At the DFT (PBE) level, a 2D sheet of Sn3ICl5 shows a calculated Eg^dir of 2.306 eV.